{"compound": "Ba2Nb5O9", "space_group": "P4/mmm", "system": "C substituting for O (site 1 of 4), 1 in 18", "method": "HSE06", "density of electronic states g(E) within roughly 0.4 eV on either side of the Fermi level [states/eV per atom]": 0.166}
{"compound": "PtPd14Cu", "space_group": "Amm2", "method": "PBEsol", "density of electronic states g(E) within roughly 0.4 eV on either side of the Fermi level [states/eV per atom]": 1.628}